Task: estimate the DFT-PBEsol result for Ac1 Br1 O1 [P4/nmm, #129] (remark: without LO-TO splitting).
Answer: highest-frequency Γ mode without LO–TO splitting 425 cm^-1

Task: estimate the DFT-r2SCAN result for Be1 C1 N2 [R3m, #160] (remark: without LO-TO splitting).
Answer: highest-frequency Γ mode without LO–TO splitting 1551 cm^-1

Task: estimate the DFT-r2SCAN result for Cl13 Na7 Zn3 [P6₃, #173] (remark: without LO-TO splitting).
Answer: highest-frequency Γ mode without LO–TO splitting 320 cm^-1

Q: What does DFT-r2SCAN give for aluminogermanate sodalite Li₄Al₃Ge₃O₁₂Cl (remark: without LO-TO splitting)?
A: The highest-frequency Γ mode without LO–TO splitting is 908 cm^-1.

Task: estimate the r2SCAN+rVV10 result for Br1 F1 Sn1 [P4/nmm, #129] (remark: without LO-TO splitting).
Answer: highest-frequency Γ mode without LO–TO splitting 269 cm^-1

Task: estimate the r2SCAN+rVV10 result for Cs1 Hf1 I1 O6 [P2/c, #13] (remark: without LO-TO splitting).
Answer: highest-frequency Γ mode without LO–TO splitting 897 cm^-1

Q: What does DFT-r2SCAN give for Ca1 Cs1 O4 Ta1 [I4̄, #82] (remark: without LO-TO splitting)?
A: The highest-frequency Γ mode without LO–TO splitting is 892 cm^-1.

Q: What does DFT-r2SCAN give for rutile TiO2 [P42/mnm] (remark: without LO-TO splitting)?
A: The highest-frequency Γ mode without LO–TO splitting is 811 cm^-1.
When TiO2 (P42/mnm) is measured, the highest zone-centre phonon is 24.78 THz (rutile, B2g mode, Raman scattering).

Q: What does DFT-r2SCAN give for As1 B1 O3 [P2₁, #4] (remark: without LO-TO splitting)?
A: The highest-frequency Γ mode without LO–TO splitting is 1362 cm^-1.

Q: What does DFT-r2SCAN give for Ag1 Na1 S4 Sc2 [R3̄m, #166] (remark: without LO-TO splitting)?
A: The highest-frequency Γ mode without LO–TO splitting is 373 cm^-1.

Task: estimate the DFT-r2SCAN result for Pb2B2O5 [C2/c] (remark: without LO-TO splitting).
Answer: highest-frequency Γ mode without LO–TO splitting 1406 cm^-1

Task: estimate the r2SCAN+rVV10 result for Cs1 S3 Sn1 [P1̄, #2] (remark: without LO-TO splitting).
Answer: highest-frequency Γ mode without LO–TO splitting 470 cm^-1